DFT results

Zr<sub>3</sub>B<sub>2</sub> (P4/mbm), plane: (0 0 1), along: 1 0 0 / r²SCAN / theoretical shear strength of the (001) planes in the a direction 14.4 GPa / shear strain corresponding to the ideal shear strength 25 %
IrOsO4 (I41md), plane: (0 0 1), along: 1 0 0 / r²SCAN / theoretical shear strength of the (001) planes in the a direction 31.3 GPa / shear strain corresponding to the ideal shear strength 28 %
Ti<sub>9</sub>PbSi<sub>2</sub>C<sub>6</sub> (P-3m1), plane: (0 0 1), along: 1 0 0 / r²SCAN / theoretical shear strength of the (001) planes in the a direction 1.8 GPa / shear strain corresponding to the ideal shear strength 2 %